Simulation summary

1. monoclinic HfTiCo2B6 [C2/m, No. 12]: r2SCAN DOS near EF (about ±0.4 eV) 0.229 states/eV per atom
2. monoclinic Ti2SiMoC4 [C2/m, No. 12]: rev-vdW-DF2 (remark: doubtful: it includes the strain energy of another functional's geometry) formation energy per atom -0.3 eV atom⁻¹
3. Ba5P2OSe [P4/mmm]: PBEsol me* 0.27 m_e
4. orthorhombic MgSnPSb [I2_12_12_1, No. 24], on the lattice of MgSnPAs: PBEsol (remark: doubtful) me* 0.17 m_e
5. tetragonal Y4Zn4AlPb [P4/m, No. 83], -2.4% biaxial strain in the (100) plane, other dimensions held: PET-MAD-S 1.6 (machine-learned potential) strain energy 12.96 meV/atom, mean in-plane stress σ∥ (positive = tensile) -4.134 GPa
6. monoclinic Cd2Ge3O8 [C2/m, No. 12]: TASK (remark: doubtful) harmonic average of the effective mass of holes over crystal directions 1.871 m_e
7. orthorhombic GdRu2GeC [Cmcm, No. 63]: PBEsol formation energy per atom -0.5 eV atom⁻¹
8. ordered GeSe0.5Te0.5, atomically thin sheet: r2SCAN (remark: doubtful) electron affinity (EA) 3.4 eV